Calculations on ordered Ca3Mo0.5W0.5O6 (space group #148) (+1% uniaxial deformation along [11-20]) with DFT (PBEsol) (remark: doubtful) yield a CBM effective mass of 4.51 m_e.

With WC, we obtain for InAlSe2 (space group I-42d) (at 0.5 GPa) a CBM effective mass of 0.33 m_e.

With r2SCAN+rVV10, we obtain for Pb3P2O8 (space group C2/m) (remark: doubtful) a CBM effective mass of 0.57 m_e.

With rev-vdW-DF2, we obtain for C6H2B2Cl2Se4 (space group P-1) a CBM effective mass of 1.35 m_e.

Calculations on CB4Cl6O (space group #160) (+1.5% shear, axes [0001] and [11-20]) with rVV10 (remark: doubtful: two programs disagree under rVV10) yield a CBM effective mass of 2.14 m_e.

With hybrid DFT (HSE06), we obtain for Cs2NpI6 (space group #225) (remark: doubtful) a CBM effective mass of 2.72 m_e.

With hybrid DFT (HSE06), we obtain for BeCdHgSe3 (space group #156) (under biaxial strain of +1% in the (0001) plane, other dimensions fixed) a CBM effective mass of 0.10 m_e.

With rVV10, we obtain for C5H10N2Se2 (space group #15) a CBM effective mass of 2.25 m_e.

With TASK, we obtain for AgAlS2 (space group #156) (+3% shear, axes [1-100] and [0001]) (remark: doubtful) a CBM effective mass of 0.27 m_e.

Calculations on ordered Sn0.5Ge0.5S0.5Te0.5 (space group #6) (+3% uniaxial deformation along [010], cell otherwise fixed) with vdW-DF-C09 yield a CBM effective mass of 0.25 m_e.

With GLLB-SC, we obtain for Pb2GaO3Br (space group #129) (pressure: 9 GPa) a CBM effective mass of 0.34 m_e.

Calculations on MgPbMo2O8 (space group I-4) with DFT (PBEsol) yield a CBM effective mass of 1.33 m_e.

With DFT-LDA, we obtain for HfO2 (space group #60) (+1.5% uniaxial deformation along [001]) a CBM effective mass of 0.93 m_e.

Calculations on CH4 (space group #217) with vdW-DF yield a CBM effective mass of 0.67 m_e.

Calculations on CsNa2NbO4 (space group #121) with DFT (PBEsol) yield a CBM effective mass of 0.61 m_e.

Calculations on KScIn2Br6 (space group #146) with DFT (PBEsol) (remark: doubtful) yield a CBM effective mass of 2.66 m_e.